Calculated properties

Task: estimate the r2SCAN molecular dynamics result for the recoil ejection of SiF from the surface of F-covered α-cristobalite SiO2(101) (4.9 F atoms/nm²) (kick 50° from the outward normal at a random open azimuth to the group SiF as a whole, which has 3 Si-O bonds to the surface and whose Si lies 1.45 Å below the highest atom, 1.63 nm² cell at 0 K, one trajectory after a recoil of 29.55 eV).
Answer: outward z-displacement of SiF at time 90.76 fs 3.51 Å